DFT results

PBE0-D3(BJ)//ωB97X-D3(BJ) predicts that the dissociative attachment process e + ScH2(OH) → H + ScH(OH)⁻ in the gas phase (remark: not checked against measurements) has a reaction threshold energy from thermochemistry at 0 K of 2.27 eV.
r2SCAN+rVV10 gives Hf0.5Zr0.5O2:C (6.25 cat%) in the monoclinic P21/c phase (no applied stress, one SQS realization with cell contents Hf15Zr15C2O64) (remark: not checked against measurements) a ΔE relative to the polar Pca2_1 phase of -41.8 meV per formula unit.
r²SCAN predicts that the Co_Ga defect in 3C-GaP (most stable geometry for each charge state) (remark: not checked against measurements) has a lowest eigenvalue of the elastic dipole tensor in charge state 0 (positive for lattice expansion) of -7.0 eV, an intermediate eigenvalue of the elastic dipole tensor in charge state 0 (positive for lattice expansion) of -2.0 eV and a largest principal value of the elastic dipole tensor in charge state 0 (positive for lattice expansion) of -2.0 eV.
r2SCAN+rVV10 predicts that a Pca2_1 HfO2 (001) slab in vacuum (3 cation layers) (bulk polarization along c, pristine surfaces) (remark: not checked against measurements; it may have no barrier to the lower form; only metastable) has a mean M–(μ_2-O) bond distance on the face with positive bound charge of 1.99 Å, a mean QTAIM charge of O with 2 nearest-neighbour cations at the polarisation's positive face of -1.29 e, a mean M–(μ_4-O) bond distance on the face with positive bound charge of 2.25 Å and a mean QTAIM charge of O with 4 nearest-neighbour cations at the polarisation's positive face of -1.38 e.